Computed values

Task: estimate the HISS result for a Si vacancy with added 2 H near the interface of pseudomorphic Si0.75Ge0.25 on Si(001) (depth in Si = 3.4 Å, relative to interface 1) (remark: one site in one model; one charge is only metastable; the same calculation in HSE06 missed its lab check).
Answer: transition level above valence band of Si0.75Ge0.25 (+2/+1) -0.31 eV and transition level above valence band of Si0.75Ge0.25 (-1/-2) 1.32 eV

Task: estimate the r²SCAN+rVV10 result for the reaction Si-H + H2S → Si-SH + H2 of one molecule with one Si-H bond in hydrogenated amorphous silicon carbide (SiC:H) with 42% H (modelled as Si40C44H60) (at one 1.49 Å bond picked for a low transition state, with the attacked Si bonded to 1 H and 3 C, and the leaving H to 1 Si) (remark: this method missed its lab check on reaction energies; the glass is a bond-switching model).
Answer: reaction energy (from the free gas and the empty glass, with the by-product removed to the gas, negative if favourable) -0.39 eV

Q: What does DFT-r2SCAN give for an O atom (bonded to 2 Ga and 2 Zn; 2.79 Å from the defect) at an O vacancy holding one H (charge +1; as H on metal; the missing O was bonded to 1 Ga and 2 Zn; nearest metals Ga at 1.7 Å, Zn at 2.0 Å, Zn at 2.1 Å, Ga at 3.0 Å and Zn at 3.4 Å) in amorphous Ga-Zn-O with Ga:Zn = 1:2 (remark: not checked against measurements; a learned potential made the glass; without the cell's charged background, about 0.2 eV higher per unit of positive charge; with the core hole its sign may differ)?
A: The initial-state O 1s binding-energy shift (relative to its element's mean in the defect-free film) is 0.95 eV and the initial-state O 1s binding-energy shift (relative to the same atom without the defect) is 0.14 eV.

Task: estimate the HSE06 on r²SCAN geometries result for an In atom (bonded to 5 O at 2.04 to 2.36 Å) in amorphous In-Ga-Zn oxide (In:Ga:Zn = 5:1:3) (defect-free, quenched sample 6) (remark: such values missed their lab check, which had only other elements; a learned potential made the glass).
Answer: quadrupole coupling C_Q of ¹¹⁵In -186 MHz

Task: estimate the DFT-r2SCAN result for a Ga atom (neighbours O at 1.84, 1.85, 1.86 and 1.91 Å; nearest metal In at 2.92 Å; 3.78 Å from the defect) at an O vacancy holding one H (charge 0; as H on metal; the missing O was bonded to 1 In and 2 Ga; nearest metals Ga at 2.0 Å, Ga at 2.3 Å, In at 2.4 Å, In at 2.7 Å and In at 3.5 Å) in amorphous In-Ga-O with In:Ga = 1:1 (remark: not checked against measurements; a learned potential made the glass; this method's Ga and In couplings were 30 to 70% too small in two measured radicals; the isotropic part lacks core polarization; this form is never the stable one in HSE06).
Answer: isotropic ⁶⁹Ga hyperfine coupling 84.5 MHz, principal ⁶⁹Ga hyperfine value (smallest in size) 79.7 MHz, principal ⁶⁹Ga hyperfine value (middle in size) 80.0 MHz and principal ⁶⁹Ga hyperfine value (largest in size) 93.6 MHz

Task: estimate the r²SCAN molecular dynamics result for the recoil ejection of AlCl from the surface of initially bare Al(111), then modified (added Cl: 7.3 per nm²) (kick along the outward normal to the group fragment of 1 Al and 1 Cl as a whole with ligands that it shared with its neighbours, which has 8 Al-Al and 1 Cl-Al bonds to the surface and whose Al lies 5.72 Å below the highest atom, 0.83 nm² cell at 0 K, one trajectory after a recoil of 3.503 eV).
Answer: gain in potential energy (at 16.35 fs) 0.42 eV, gain in potential energy (at 33.79 fs) 0.89 eV, gain in potential energy (at 52.54 fs) 1.24 eV, gain in potential energy (at 76.33 fs) 1.57 eV, gain in potential energy (at 100.95 fs) 1.93 eV and gain in potential energy (at 132.11 fs) 2.06 eV

Q: What does RPBE + defect scattering theory give for N at a vacancy of Cu near Cu on Al's site in Al3Cu2 [P-3m1, #164] (on one Al 2d site) (remark: not checked against measurements)?
A: The residual resistivity in the dilute limit (averaged over directions) is 31.2 μΩ cm per at.%.

Q: What does HSE06 (partly with r²SCAN force constants) + T-matrix and Boltzmann transport give for interstitial magnesium (Mg_{i}) in aluminum nitride (AlN) (charge state 0, orientational average) (remark: the same calculation in r2SCAN missed its lab check)?
A: The threshold defect concentration (lowering the lattice thermal conductivity at 300 K by 10%) is 2.9e+18 cm⁻³ and the threshold defect concentration (lowering the lattice thermal conductivity at 300 K by 50%) is 4.3e+19 cm⁻³.

Task: estimate the r²SCAN+rVV10 result for a shorted FeCAP made of (001)-oriented Pca21 Hf0.5Zr0.5O2 and W(110) electrodes (8 cation planes thick, ordered alloy, bcc W strained to fit the film, abrupt single-domain model, polarization counted from cubic fluorite, with Mo in place of all the outermost cations and 1 O added for each outermost cation at its top interface, polarized away from the top interface, at the interface that the polarization points away from) (remark: not checked against measurements; the film reconstructed here).
Answer: areal density of contacts from the film's O to the electrode's W 32.8 per nm², shortest length of contacts from the film's O to the electrode's W 1.98 Å, mean length of contacts from the film's O to the electrode's W 2.13 Å, areal density of contacts from the film's Mo to the electrode's W 22.7 per nm², shortest length of contacts from the film's Mo to the electrode's W 2.81 Å and mean length of contacts from the film's Mo to the electrode's W 3.43 Å

Q: What does HISS give for tin-site bismuth (Bi_{Sn}) in rutile tin dioxide (spin-polarized, total moment 1 μB at charge state 0 and 0 μB at charge state -1)?
A: The mass-weighted displacement ΔQ between the charge states (0/-1) is 1.37 amu^½ Å and the largest displacement of an atom between the charge states (0/-1) is 0.10 Å.

Task: estimate the r²SCAN molecular dynamics result for a recoiling Sb atom in AlSb [F-43m] (bonded to 4 Al, 144-atom cell at 0 K, kicked along [-0.08 -1 -0.75], 33° from pointing at a bonded neighbour, on a line that passes 0.7 Å from the Sb atom 4.3 Å ahead, one trajectory after a recoil of 24.8 eV).
Answer: distance of the struck atom from its site (at 75.66 fs) 2.99 Å, distance of the struck atom from its site (at 116.01 fs) 3.33 Å, distance of the struck atom from its site (at 173.01 fs) 3.43 Å, distance of the struck atom from its site (at 255.8 fs) 3.24 Å, distance of the struck atom from its site (at 382.16 fs) 2.58 Å and distance of the struck atom from its site (at 575.26 fs) 2.35 Å

Q: What does RPBE on r²SCAN geometries give for Co in solid solution in molybdenum disilicide (MoSi2) [I4/mmm, #139] (chemical potentials bounded by the elemental phases or spontaneous vacancy formation, competing compounds not considered) (remark: the same calculation in r2SCAN missed its lab check; may not be converged with the cell's size; this route is in doubt)?
A: The equilibrium activation energy of diffusion by Mo vacancies, from its most stable site (Mo-rich) is 9.63 eV, the equilibrium activation energy of diffusion by Si vacancies, from its most stable site (Mo-rich) is 2.00 eV, the equilibrium activation energy of diffusion by Mo vacancies, from its most stable site (Si-rich) is 7.74 eV and the equilibrium activation energy of diffusion by Si vacancies, from its most stable site (Si-rich) is 4.25 eV.

Q: What does binary-encounter-Bethe (BEB) theory on G0W0 levels//ωB97X-D3(BJ) give for gaseous FeF2(CO) (name: carbonyldifluoroiron) (remark: not checked against measurements)?
A: The total electron-impact ionization cross section at 70 eV is 8.26 Å², the total electron-impact ionization cross section at 100 eV is 8.80 Å², the total electron-impact ionization cross section at 200 eV is 8.13 Å², the total electron-impact ionization cross section at 500 eV is 5.48 Å² and the total electron-impact ionization cross section at 1000 eV is 3.53 Å².

Q: What does DFT-HSE06 give for titanium-site chromium (Cr_{Ti}) in rutile titanium dioxide [P4_2/mnm, #136] (charge +1, spin 1/2, about C1 symmetry, nucleus: O with 1 Cr at 1.62 Å and 2 Ti at 2.22 Å, 1.62 Å from the atom with the most spin)?
A: The isotropic ¹⁷O hyperfine coupling a is 12.6 MHz, the axial ¹⁷O hyperfine coupling b (A∥ = a + 2b) is 7.42 MHz, the quadrupole coupling eQVzz/h of ¹⁷O is -1.31 MHz, the field-gradient asymmetry η is 0.35, the net spin on the atom (in its Voronoi cell) is -0.132 electrons and the net s spin on the atom (in its PAW sphere) is -0.003 electrons.

Q: What does PBEsol ΔSCF on r²SCAN+rVV10 geometries give for an N atom (bonded to 2 C and Hf, and to Hf of the surface; one of 2 alike) of intact adsorbed Hf(NMe2)4 on hydroxylated monoclinic HfO2 (001) facet with 7.6 μ-OH groups per nm² (adsorbate coverage of 0.95 per nm²) (remark: its lab check passed, but had no case like this; at best metastable, as a reacted form is lower)?
A: The core-level N 1s binding energy (from the vacuum level of the adsorbate-free surface, calibrated to one measured line) is 402.80 eV.

Q: What does r²SCAN+rVV10 give for a shorted FeCAP made of (111)-oriented Pca21 Hf0.5Zr0.5O2 and Ru(0001) electrodes (6 cation planes thick, ordered alloy, hcp Ru strained to fit the film, abrupt single-domain model, polarization counted from cubic fluorite, with In in place of all the outermost cations and 1/2 O removed for each outermost cation at its top interface, polarized away from the top interface) (remark: not checked against measurements)?
A: The shift of the top interface's electron barrier from the stoichiometric interface's is 0.85 eV.

Task: estimate the r²SCAN with HSE06 band edges result for Pd on In's site in InAl3P4 [P-43m] (an ordered alloy) (remark: such peaks were too low in GaN).
Answer: emission peak if radiative (electron capture at charge 0) 1.00 eV

Task: estimate the PBE0-D3(BJ)//ωB97X-D3(BJ) result for the gas-phase silylation Mo(CH2CHCH2)Cp(CO)2 + Si2Cl6 → Mo(SiCl3)Cp(CO)2 + SiCl3CH2CHCH2 (remark: not checked against measurements; an atom bridges the metal and another atom in the product).
Answer: reaction enthalpy at 298 K 15.7 kJ/mol

Q: What does HSE06 on r²SCAN geometries give for a Ga atom (bonded to 6 O; 3.95 Å from the defect) at interstitial H (charge -1; as H on metal; nearest metals Ga at 1.5 Å, In at 2.3 Å, Ga at 2.3 Å, Ga at 3.5 Å and Ga at 3.5 Å) in amorphous In-Ga oxide (In:Ga = 1:5) (remark: such values missed their lab check; a learned potential made the glass; usually not the lowest form at this charge; includes a lasting rearrangement of the glass)?
A: The quadrupole coupling C_Q of ⁷¹Ga is 8.3 MHz.

Q: What does PBEsol on r²SCAN geometries give for dissolved Na in Ta2N [P-31m] (rich limits set by the pure elements or spontaneous vacancies, ignoring other compounds) (remark: not checked against measurements)?
A: The equilibrium activation energy of diffusion as an interstitial, from its most stable site (Ta-rich) is 6.84 eV and the equilibrium activation energy of diffusion as an interstitial, from its most stable site (N-rich) is 8.42 eV.

Q: What does r²SCAN on HSE06 geometries give for F on O's site next to Y on Zr's site in monoclinic ZrO2 [P21/c] (charge +1, spin 1/2, on the O site with 3 Zr at a mean 2.09 Å, about C1 symmetry, nucleus: O with 3 Zr at 2.07 to 2.18 Å, 2.59 Å from the atom with the most spin) (remark: in a test radical the isotropic part was over 25% off the all-electron value)?
A: The isotropic ¹⁷O hyperfine coupling a is -26.2 MHz and the axial ¹⁷O hyperfine coupling b (A∥ = a + 2b) is -24.3 MHz.

Q: What does DFT-r2SCAN give for platinum-site iron (Fe_{Pt}) in platinum dialuminide (PtAl2) [Fm-3m, #225]?
A: The Bader charge of Fe is -3.45 e, the magnetic moment of Fe is 1.94 μB, the relaxation volume is -3.0 Å³ and the shortest Fe-Al distance is 2.49 Å.

Q: What does HSE06-D3(BJ) on r²SCAN+rVV10 geometries give for a bilayer of BiTeCl (Cl-Bi-Te from the bottom) on BiTeCl (Te-Bi-Cl from the bottom) in AbC AcB stacking (atomic planes listed from the bottom, A/B/C for anions and a/b/c for cations) (remark: not checked against measurements)?
A: The electrostatic potential step (vacuum above minus below) is -61.6 mV.

Task: estimate the DFT-PBEsol result for the band of the twist of CH2 bonded to C and N (mixed with the umbrella of CH3 bonded to C; the higher in wavenumber of 2 such; one mode per cell) at the reacting site after the step O-H* + SiMe3(NEt2) → O-SiMe2(NEt2)* + CH4 on amorphous SiO2 with 4.1 OH per nm² (1.5 nm² cell) (remark: such values missed their lab check in r2SCAN+rVV10; one small patch, and a learned potential made the glass; the product may have lower forms).
Answer: harmonic wavenumber 1323 cm-1